DFT results

Crystal; Symmetry; System; Functional; Remark; Pair binding energy (positive when binding is favorable) [eV]
NiSi; #62; interstitial-substitutional H-O pair, with O replacing Ni and displaced from the ideal lattice site,, MnP structure type, 96 lattice sites, pair separation 2.53 Å, no common host nearest neighbours, H with 1 Si and 2 Ni nearest neighbours, O with 3 Si nearest neighbours; PBEsol on rescaled r2SCAN geometries; "not checked against measurements; may include binding to the vacancy beside O"; 0.398
Mo; Im-3m; Ru-Cl pair (Ru on Mo's site and Cl on Mo's site), 108-site supercell, 3.06 Å apart, on lattice sites 2.73 Å apart, sharing no host neighbours; PBEsol on rescaled r2SCAN geometries; the same calculation in r2SCAN missed its lab check on indium's pairs in Cu and Ag; 0.327